Task: estimate the optPBE-vdW result for Np2Rh2In (P4/mbm).
Answer: net magnetic moment 1.38 μB per atom

Task: estimate the DFT-HSE06 result for HfZrCo2Au2Zn2 (P-4m2, no. 115).
Answer: net magnetic moment 0.47 μB per atom